First-principles data

Task: estimate the HSE06 result for N_O–F_O in hafnon (hafnium silicate) (charge -1, spin 1/2, about Cs symmetry, nucleus: N with 1 Si at 1.63 Å and 2 Hf at 2.06 to 2.08 Å, part of the defect, 1.63 Å from the atom with the most spin) (remark: this charge is never the stable one).
Answer: net p spin on the atom (in its PAW sphere) 0.044 electrons

Task: estimate the HSE06 result for Ti_In–Mg_In in bixbyite indium oxide (charge +1, spin 1/2, on the In site with 6 O at a mean 2.18 Å and the In site with 6 O at a mean 2.19 Å, about C1 symmetry, nucleus: O with 1 Ti at 1.93 Å and 3 In at 2.32 to 2.48 Å, 2.25 Å from the atom with the most spin) (remark: a lower, rearranged state exists).
Answer: net p spin on the atom (in its PAW sphere) 0.266 electrons

Q: What does HSE06 give for B_N in h-boron nitride (P63/mmc) (at the measured lattice, charge +1, spin 1/2, about C1 symmetry, nucleus: N with 3 B at 1.44 to 1.47 Å, 2.56 Å from the atom with the most spin) (remark: the state is in doubt)?
A: The net p spin on the atom (in its PAW sphere) is 0.040 electrons.

Task: estimate the HSE06 result for V_N–Hf_Al in AlN (aluminum nitride) (charge 0, spin 1, about Cs symmetry, nucleus: N with 4 Al at 1.87 to 1.92 Å, 3.63 Å from the atom with the most spin, mean of 2 alike).
Answer: net p spin on the atom (in its PAW sphere) 0.030 electrons

Task: estimate the HSE06 result for Cu_i–La_Al in α-alumina (charge 0, spin 1/2, about C1 symmetry, nucleus: O with 3 Al at 1.78 to 1.92 Å and 1 Cu at 1.95 Å, 1.95 Å from the atom with the most spin) (remark: this charge is never the stable one).
Answer: net p spin on the atom (in its PAW sphere) 0.102 electrons

Q: What does HSE06 give for Ta_Hf–Lu_Hf in monoclinic hafnium oxide (P21/c) (charge -1, spin 1/2, about C1 symmetry, nucleus: O with 1 Ta at 2.03 Å and 2 Hf at 2.07 to 2.12 Å, 2.03 Å from the atom with the most spin)?
A: The net p spin on the atom (in its PAW sphere) is 0.002 electrons.

Q: What does HSE06 give for Rh_Zr in monoclinic zirconia (P21/c) (charge 0, spin 1/2, about C1 symmetry, nucleus: O with 1 Rh at 1.97 Å and 2 Zr at 2.17 to 2.21 Å, 1.97 Å from the atom with the most spin)?
A: The net p spin on the atom (in its PAW sphere) is 0.081 electrons.

Q: What does HSE06 give for Hf on Si's site next to Mg on Si's site in β-Si3N4 (P63/m) (charge -1, spin 1/2, about Cs symmetry, nucleus: N with 3 Si at 1.75 to 1.77 Å, 2.86 Å from the atom with the most spin, mean of 2 alike)?
A: The net p spin on the atom (in its PAW sphere) is 0.058 electrons.